First-principles data

| Compound | Symmetry | Case | Theory | Remark | Result |
|---|---|---|---|---|---|
| Be3ZnS3Se | R3m | - | DFT-PBEsol | - | elastic constant C13 43.40 GPa; elastic constant C33 188.4 GPa; elastic constant C44 44.14 GPa; Poisson's ratio (Hill average) 0.254; longitudinal speed of sound in a polycrystal 6.647 km/s; transverse speed of sound in a polycrystal 3.819 km/s |
| ScNi4Au | F-43m | - | DFT-HSE06 | - | formation energy -0.3 eV/atom |
| Sn5STe4 | C2/m | - | optB88-vdW | - | formation energy -0.4 eV/atom |
| Bi2O2Te | I4/mmm | +0.8% (110) biaxial strain | DFT-r2SCAN | - | volume 21 Å³/atom |
| K2Li2ThO4 | C2/m | -2.25% (001) biaxial strain | DFT-HSE06 | - | calculated band gap 4.9 eV |
| Ga2TeS | P63mc | - | HSE06+D3 | - | calculated band gap 1.5 eV |
| KBa2TaO5 | Immm | - | r2SCAN+D3(BJ)-ATM | - | mean electronic relative permittivity 3.825; long-wavelength refractive index (mean over directions) 1.956 |
| Sb2SSe2 | Pnnm | - | DFT-PBEsol | - | volume 26 Å³/atom |
| HfScB4 | P6/mmm | - | DFT-HSE06 | without LO-TO splitting | highest zone-center phonon frequency 848 cm-1 |
| NaAgGa2Te4 | I-4 | -2.25% (001) biaxial strain | PET-OMat-S (machine-learned potential) | - | lowest optical phonon at the zone centre (negative if imaginary) 24.12 cm⁻¹ |
| AuZn5 | P-62m | - | PBEsol+SOC | - | density of states within about 0.2 eV of the Fermi level 0.174 states/eV per atom |
| La6LuScO2 | Fm-3m | +1% (001) biaxial strain | DFT-PBEsol | - | density of states within about 0.2 eV of the Fermi level 0.863 states/eV per atom; energy relative to the unstrained cell 1.689 meV/atom; mean in-plane stress, positive in tension 1.021 GPa |
| MnSi2 | Fm-3m | - | OFR2 | - | density of states within about 0.2 eV of the Fermi level 0.514 states/eV per atom; mean Fermi velocity 5.480 10⁵ m/s; spin polarisation near the Fermi level -26.35 %; largest spin moment on one atom 1.819 μB |
| CuRh2Al | Fm-3m | - | DFT-PBEsol | - | formation energy -0.5 eV/atom |
| pyrite-type ZnO2 | - | +1% (110) biaxial strain, out-of-plane dimension fixed | DFT-r2SCAN | - | lowest optical phonon at the zone centre (negative if imaginary) 130.2 cm⁻¹; mean electronic relative permittivity 3.799; long-wavelength refractive index (mean over directions) 1.949 |
| CoAl | P6/mmm | - | DFT-r2SCAN | - | volume 14 Å³/atom |
| Cd2SSe | Cm | - | rev-vdW-DF2 | - | calculated band gap 0.6 eV |
| NbAg4 | I4/m | -2% (001) biaxial strain | PET-OMAD-S (machine-learned potential) | - | lowest optical phonon at the zone centre (negative if imaginary) 118.6 cm⁻¹ |
| rock salt YN | Fm-3m | -1.5% strain applied along the [001] axis | DFT-PBEsol | without LO-TO splitting | highest zone-center phonon frequency 255 cm-1 |
| Sr2Zn3CdO6 | C2 | - | AM05 | - | formation energy -1.8 eV/atom |
| AlIn2N3 | Imm2 | - | evGW@r2SCAN | - | calculated band gap 1.6 eV |
| ScIn2N3 | Imm2 | - | DSH | - | calculated band gap 2.3 eV |
| CaMg5Sb4 | P-3m1 | - | DFT-HSE06 | - | calculated band gap 0.8 eV |
| Lu2HfIr3Co3In3 | Imm2 | - | DFT-r2SCAN | not the ground state | density 13.36 g/cm³; mean distance to the nearest neighbour 2.753 Å; lattice constant a 4.563 Å; lattice constant b 13.70 Å; lattice constant c 6.467 Å; mean distance from Lu to its 8 nearest neighbours 2.831 Å |